At the r2SCAN+rVV10 level, W2Re3O2N8H5 (space group Cm) shows a Young's modulus of 152 GPa.
At the r2SCAN+rVV10 level, the (010) surface of Cd3Al2Si3P8 (space group Pc) shows a surface energy of 0.85 J/m2.
At the r²SCAN level, Co1 Si1 Ta1(210) surface (space group #62) (NSP calculation) shows a surface energy of 2.76 J/m2.
According to r²SCAN, Ga1 Mg1 Pd2(331) surface (space group #225) has a work function of 4.15 eV.
According to r²SCAN, C2 Hf1 W1(10-12) surface (space group #194) has a surface energy of 2.71 J/m2.
According to G0W0 with spin-orbit coupling, SrGa2O4 (space group Pnma) has a calculated band gap of 5.22 eV. In the lab, SrGa2O4 (phase not stated) shows an optical gap of 4.7 eV (optical absorption).
According to r²SCAN, Cd2 Hf1 O6 Pb1 (space group #146) has a bulk modulus of 143 GPa.
At the HSE level, Ni3 O10 Sr4 (space group #14) shows a calculated band gap of 2.23 eV.
At the r2SCAN+rVV10, against HSE06's band edges level, zirconium substituting for protactinium (Zr(Pa)) in I3 O1 Pa1 (space group #63) shows a defect's deepest level, from the nearer band edge of 0.61 eV and a dopant acceptor level above the valence-band top of 0.61 eV.
At the r2SCAN+rVV10 level, Ca1 Hg1 O14 Ta3 Tl3 (space group #15) shows a calculated least direct gap of 1.36 eV.
According to GGA-PBEsol, Ge1 Ni1 Zr4(332) surface (space group #97) (NSP calculation) has a work function of 3.94 eV.
At the GGA-PBEsol level, Pt8 V1 (space group #139) shows a formation energy of -0.28 eV/atom.
At the r2SCAN+rVV10 level, In1 Li1 Mg2 O4 (space group #139) shows a volume of 9.9 Å³/atom.
According to r²SCAN, Cd1 In1 Li1 Se4 Sr1 (space group #82) has a volume of 27.0 Å³/atom.
At the vdW-DF-cx level, As1 Ba2 (space group #166) shows a magnetic moment of 0.00 μB/atom.
At the r2SCANh level, Cd7 Cu1 In1 Mg23 O32 (space group #8) shows a volume of 12.7 Å³/atom.
At the r²SCAN level, Al2 Cu2 Fe1 (space group #139) (NSP calculation) shows a volume of 11.9 Å³/atom.
At the HSE level, Li11 Nb3 O17 W1 (space group #8) shows a calculated band gap of 4.78 eV.
At the r2SCAN+U level, Co7 Mo8 O48 Pt1 Sr16 (space group #2) shows a formation energy of -2.46 eV/atom.
At the HSE level, ordered Rb0.5K0.5Se (space group #189) shows a calculated band gap of 1.85 eV.
According to HSE, silver(III) oxide (Ag2O3) (space group #43) has a calculated least direct gap of 1.96 eV.
According to r2SCAN+rVV10, Co1 Er3 I3(001) surface (space group #11) (NSP calculation) has a work function of 3.36 eV.
At the r2SCAN+rVV10 level, the (001) surface of MgCdP2S6 (space group C2) shows a semilocal ionisation energy of 6.61 eV and a semilocal electron affinity of 3.69 eV.
At the r²SCAN level, Al1 Hg1 O6 Sc1 Si1(010) surface (space group #5) (remark: may be polar) shows a surface energy of 0.99 J/m2.